Computed values

LaPt2B2C (I4/mmm) was studied in PBEsol with the coupling to phonons, where its electronic specific heat coefficient γ equals 8.60 mJ/(mol K²).